Simulation summary

Crystal; Space group; Functional; Remark; E_f [eV per atom]
Ga6N2As3Sb; P3m1, no. 156; DFT (LDA); -; -0.08
HfGeN2; P4/mmm; r2SCAN+rVV10; -; -0.70
Ca2Ni7B3; P6/mmm, no. 191; DFT-PBE; -; -0.33
HfAlC2; R-3m; MS2; doubtful: it includes the strain energy of another functional's geometry; -0.12